We ran r2SCAN on V_O near the a-HfO2/a-In3GaZn2O8 interface (mixed Ga/In/Zn coordination (1/1/1), 5.5 Å inside a-In3GaZn2O8 from interface 2) (remark: one site in one model; shallow levels aren't counted; a nearby site is lower; a lower state of another sort isn't counted; a lower structure may be missing) and found that its lowest-formation-energy charge state across the whole amorphous In3GaZn2O8 band gap is 2 e.

We ran TASK on interstitial H near the interface of amorphous Al2O3 on amorphous In3GaZn2O8 (0.5 Å into the amorphous In3GaZn2O8 from interface 1, bonded to 1 O at charge +1, bonded to 1 Ga + 1 Zn at charge -1) (remark: one site in one model; shallow levels aren't counted) and found that its lowest-formation-energy charge state across the whole amorphous In3GaZn2O8 band gap is 1 e.